DFT results

r2SCAN meta-GGA run on AlVO4 (space group Pnc2), S substituting for O (next to 2 Al and 1 V), 1 in 16 finished: energy of substitution = 4.12 eV